DFT results

With r2SCAN+rVV10, we obtain for an O dangling bond (backed by two Hf) with added H near the interface of amorphous HfO2 on monolayer WS2 (1.4 Å into the amorphous HfO2 from interface 2) (remark: one site in one model; a lower structure may be missing; not checked against measurements) a passivation reaction energy (negative if exothermic) exchanging atoms with H2 molecules (Fermi level at mid-gap of monolayer WS2) of -1.77 eV.
With r²SCAN, we obtain for Mg on Ga's site with added H near the interface of SiO2 on the polar faces of GaN (3.5 Å into the GaN from interface 1, the Ga face, (0001), of GaN against SiO2) (remark: one site in one model; not checked against measurements) a passivation reaction energy (negative if exothermic) exchanging atoms with H2 molecules (Fermi level at mid-gap of GaN) of 0.09 eV.
Calculations on an Al dangling bond (backed by three N) with added H near the interface of Si3N4 on the polar faces of Al0.25Ga0.75N (0.7 Å into the Al0.25Ga0.75N from interface 1, the metal face, (0001), of Al0.25Ga0.75N against Si3N4) with r²SCAN (remark: one site in one model; a lower structure may be missing; not checked against measurements) yield a passivation reaction energy (negative if exothermic) exchanging atoms with H2 molecules (Fermi level at mid-gap of Al0.25Ga0.75N) of -0.24 eV.
Calculations on a Si-site vacancy with 4 H atoms added, near the interface of SiO2 on (001) Si (model 2) (2.7 Å into the Si from interface 1) with r²SCAN (remark: one site in one model; includes a wider rearrangement of the stack; not checked against measurements) yield a passivation reaction energy (negative if exothermic) exchanging atoms with H2 molecules (Fermi level at mid-gap of Si) of -1.76 eV.